With r2SCAN+rVV10, we obtain for BiSbTe (Pnma) a u_rms(Bi) along a at 298 K of 0.124 Å, a r.m.s. amplitude of vibration of bismuth parallel to the b axis at 298 K of 0.121 Å, a 298 K rms displacement ⟨u_c²⟩^(1/2) of bismuth atoms of 0.135 Å, a u_rms(Sb) along a at 298 K of 0.131 Å, a r.m.s. amplitude of vibration of antimony parallel to the b axis at 298 K of 0.112 Å and a 298 K rms displacement ⟨u_c²⟩^(1/2) of antimony atoms of 0.127 Å.

Calculations on CrSrF5 (C2/c) with r2SCAN+U yield a u_rms(F) along a at 298 K of 0.161 Å, a r.m.s. amplitude of vibration of fluorine parallel to the b axis at 298 K of 0.159 Å and a 298 K rms displacement ⟨u_c²⟩^(1/2) of fluorine atoms of 0.148 Å.

Calculations on Be2PN3 (Cmc21) with DFT-r2SCAN yield a u_rms(Be) along a at 298 K of 0.065 Å, a r.m.s. amplitude of vibration of beryllium parallel to the b axis at 298 K of 0.064 Å, a 298 K rms displacement ⟨u_c²⟩^(1/2) of beryllium atoms of 0.065 Å, a u_rms(P) along a at 298 K of 0.045 Å, a r.m.s. amplitude of vibration of phosphorus parallel to the b axis at 298 K of 0.045 Å and a 298 K rms displacement ⟨u_c²⟩^(1/2) of phosphorus atoms of 0.044 Å.

With DFT-r2SCAN, we obtain for MnIn2AlS6 (C2/c) a u_rms(Mn) along a at 298 K of 0.106 Å, a r.m.s. amplitude of vibration of manganese parallel to the b axis at 298 K of 0.085 Å, a 298 K rms displacement ⟨u_c²⟩^(1/2) of manganese atoms of 0.103 Å, a u_rms(In) along a at 298 K of 0.107 Å, a r.m.s. amplitude of vibration of indium parallel to the b axis at 298 K of 0.103 Å and a 298 K rms displacement ⟨u_c²⟩^(1/2) of indium atoms of 0.101 Å.

Calculations on VCaOS2 (C2/m) with DFT-r2SCAN yield a u_rms(Ca) along a at 298 K of 0.106 Å, a r.m.s. amplitude of vibration of calcium parallel to the b axis at 298 K of 0.081 Å, a 298 K rms displacement ⟨u_c²⟩^(1/2) of calcium atoms of 0.093 Å, a u_rms(V) along a at 298 K of 0.104 Å, a r.m.s. amplitude of vibration of vanadium parallel to the b axis at 298 K of 0.100 Å and a 298 K rms displacement ⟨u_c²⟩^(1/2) of vanadium atoms of 0.107 Å.

Calculations on Cu2Li2TeO6 (C2/m) with DFT-r2SCAN yield a u_rms(Li) along a at 298 K of 0.121 Å, a r.m.s. amplitude of vibration of lithium parallel to the b axis at 298 K of 0.167 Å, a 298 K rms displacement ⟨u_c²⟩^(1/2) of lithium atoms of 0.112 Å, a u_rms(Cu) along a at 298 K of 0.089 Å, a r.m.s. amplitude of vibration of copper parallel to the b axis at 298 K of 0.061 Å and a 298 K rms displacement ⟨u_c²⟩^(1/2) of copper atoms of 0.113 Å.

With DFT-r2SCAN, we obtain for GaSi3C3N (Pm) a u_rms(C) along a at 298 K of 0.055 Å, a r.m.s. amplitude of vibration of carbon parallel to the b axis at 298 K of 0.054 Å, a 298 K rms displacement ⟨u_c²⟩^(1/2) of carbon atoms of 0.055 Å, a u_rms(N) along a at 298 K of 0.054 Å, a r.m.s. amplitude of vibration of nitrogen parallel to the b axis at 298 K of 0.058 Å and a 298 K rms displacement ⟨u_c²⟩^(1/2) of nitrogen atoms of 0.054 Å.

With DFT-r2SCAN, we obtain for ZnZr2 (I4/mmm) a 298 K rms displacement ⟨u_c²⟩^(1/2) of zirconium atoms of 0.091 Å, a square root of the mean-square displacement (MSD) of Zr along an axis normal to c at 298 K of 0.087 Å, a 298 K rms displacement ⟨u_c²⟩^(1/2) of zinc atoms of 0.107 Å and a square root of the mean-square displacement (MSD) of Zn along an axis normal to c at 298 K of 0.117 Å.

Calculations on CdMg2O3 (P-3m1) with DFT-r2SCAN yield a 298 K rms displacement ⟨u_c²⟩^(1/2) of magnesium atoms of 0.068 Å, a square root of the mean-square displacement (MSD) of Mg along an axis normal to c at 298 K of 0.070 Å, a 298 K rms displacement ⟨u_c²⟩^(1/2) of cadmium atoms of 0.066 Å, a square root of the mean-square displacement (MSD) of Cd along an axis normal to c at 298 K of 0.069 Å, a 298 K rms displacement ⟨u_c²⟩^(1/2) of oxygen atoms of 0.070 Å and a square root of the mean-square displacement (MSD) of O along an axis normal to c at 298 K of 0.071 Å.

With DFT-r2SCAN, we obtain for CoYSi2 (Cmcm) a u_rms(Si) along a at 298 K of 0.090 Å, a r.m.s. amplitude of vibration of silicon parallel to the b axis at 298 K of 0.073 Å and a 298 K rms displacement ⟨u_c²⟩^(1/2) of silicon atoms of 0.079 Å.

Calculations on Co2Y3Ge4 (C2/m) with DFT-r2SCAN yield a u_rms(Ge) along a at 298 K of 0.087 Å, a r.m.s. amplitude of vibration of germanium parallel to the b axis at 298 K of 0.073 Å and a 298 K rms displacement ⟨u_c²⟩^(1/2) of germanium atoms of 0.080 Å.

With DFT-r2SCAN, we obtain for CeRb2O3 (C2/m) a u_rms(Rb) along a at 298 K of 0.154 Å, a r.m.s. amplitude of vibration of rubidium parallel to the b axis at 298 K of 0.128 Å, a 298 K rms displacement ⟨u_c²⟩^(1/2) of rubidium atoms of 0.146 Å, a u_rms(Ce) along a at 298 K of 0.075 Å, a r.m.s. amplitude of vibration of cerium parallel to the b axis at 298 K of 0.075 Å and a 298 K rms displacement ⟨u_c²⟩^(1/2) of cerium atoms of 0.090 Å.

With DFT-r2SCAN, we obtain for Bi6SeO12 (R-3) a 298 K rms displacement ⟨u_c²⟩^(1/2) of bismuth atoms of 0.088 Å, a square root of the mean-square displacement (MSD) of Bi along an axis normal to c at 298 K of 0.095 Å, a 298 K rms displacement ⟨u_c²⟩^(1/2) of selenium atoms of 0.067 Å, a square root of the mean-square displacement (MSD) of Se along an axis normal to c at 298 K of 0.102 Å, a 298 K rms displacement ⟨u_c²⟩^(1/2) of oxygen atoms of 0.100 Å and a square root of the mean-square displacement (MSD) of O along an axis normal to c at 298 K of 0.126 Å.

Calculations on VMn2S4 (P-1) with DFT-r2SCAN yield a u_rms(S) along a at 298 K of 0.090 Å, a r.m.s. amplitude of vibration of sulfur parallel to the b axis at 298 K of 0.083 Å and a 298 K rms displacement ⟨u_c²⟩^(1/2) of sulfur atoms of 0.086 Å.

Calculations on CuHg2BSe4 (I-4) with DFT-r2SCAN yield a 298 K rms displacement ⟨u_c²⟩^(1/2) of copper atoms of 0.135 Å, a square root of the mean-square displacement (MSD) of Cu along an axis normal to c at 298 K of 0.134 Å, a 298 K rms displacement ⟨u_c²⟩^(1/2) of mercury atoms of 0.176 Å, a square root of the mean-square displacement (MSD) of Hg along an axis normal to c at 298 K of 0.156 Å, a 298 K rms displacement ⟨u_c²⟩^(1/2) of boron atoms of 0.101 Å and a square root of the mean-square displacement (MSD) of B along an axis normal to c at 298 K of 0.096 Å.

Calculations on Cs2SnN6H12 (P-3) with r2SCAN+rVV10 yield a 298 K rms displacement ⟨u_c²⟩^(1/2) of cesium atoms of 0.191 Å, a square root of the mean-square displacement (MSD) of Cs along an axis normal to c at 298 K of 0.138 Å, a 298 K rms displacement ⟨u_c²⟩^(1/2) of tin atoms of 0.122 Å, a square root of the mean-square displacement (MSD) of Sn along an axis normal to c at 298 K of 0.126 Å, a 298 K rms displacement ⟨u_c²⟩^(1/2) of nitrogen atoms of 0.143 Å and a square root of the mean-square displacement (MSD) of N along an axis normal to c at 298 K of 0.143 Å.

With DFT-r2SCAN, we obtain for stannite SnFeCu2S4 a 298 K rms displacement ⟨u_c²⟩^(1/2) of sulfur atoms of 0.094 Å and a square root of the mean-square displacement (MSD) of S along an axis normal to c at 298 K of 0.099 Å.

Calculations on ScCuTe2 (R3m) with r2SCAN+rVV10 yield a 298 K rms displacement ⟨u_c²⟩^(1/2) of copper atoms of 0.103 Å, a square root of the mean-square displacement (MSD) of Cu along an axis normal to c at 298 K of 0.124 Å, a 298 K rms displacement ⟨u_c²⟩^(1/2) of scandium atoms of 0.093 Å, a square root of the mean-square displacement (MSD) of Sc along an axis normal to c at 298 K of 0.108 Å, a 298 K rms displacement ⟨u_c²⟩^(1/2) of tellurium atoms of 0.092 Å and a square root of the mean-square displacement (MSD) of Te along an axis normal to c at 298 K of 0.100 Å.

With DFT-r2SCAN, we obtain for thermessaite (K2AlSO4F3) a u_rms(S) along a at 298 K of 0.114 Å, a r.m.s. amplitude of vibration of sulfur parallel to the b axis at 298 K of 0.088 Å, a 298 K rms displacement ⟨u_c²⟩^(1/2) of sulfur atoms of 0.093 Å, a u_rms(O) along a at 298 K of 0.141 Å, a r.m.s. amplitude of vibration of oxygen parallel to the b axis at 298 K of 0.119 Å and a 298 K rms displacement ⟨u_c²⟩^(1/2) of oxygen atoms of 0.120 Å.

With r2SCAN+rVV10, we obtain for Ba2Sb (I4/mmm) a 298 K rms displacement ⟨u_c²⟩^(1/2) of barium atoms of 0.134 Å, a square root of the mean-square displacement (MSD) of Ba along an axis normal to c at 298 K of 0.144 Å, a 298 K rms displacement ⟨u_c²⟩^(1/2) of antimony atoms of 0.105 Å and a square root of the mean-square displacement (MSD) of Sb along an axis normal to c at 298 K of 0.123 Å.

Calculations on Sn2CuAs3 (Cc) with r2SCAN+rVV10 yield a u_rms(As) along a at 298 K of 0.103 Å, a r.m.s. amplitude of vibration of arsenic parallel to the b axis at 298 K of 0.102 Å and a 298 K rms displacement ⟨u_c²⟩^(1/2) of arsenic atoms of 0.104 Å.

With r2SCAN+U, we obtain for MnRb3O3 (P21/c) a u_rms(O) along a at 298 K of 0.129 Å, a r.m.s. amplitude of vibration of oxygen parallel to the b axis at 298 K of 0.118 Å and a 298 K rms displacement ⟨u_c²⟩^(1/2) of oxygen atoms of 0.125 Å.

With r2SCAN+U, we obtain for AgNiInF6 (P-31c) a 298 K rms displacement ⟨u_c²⟩^(1/2) of fluorine atoms of 0.159 Å and a square root of the mean-square displacement (MSD) of F along an axis normal to c at 298 K of 0.135 Å.

Calculations on Al4SrO7 (Pmn21) with DFT-r2SCAN yield a u_rms(O) along a at 298 K of 0.091 Å, a r.m.s. amplitude of vibration of oxygen parallel to the b axis at 298 K of 0.110 Å and a 298 K rms displacement ⟨u_c²⟩^(1/2) of oxygen atoms of 0.099 Å.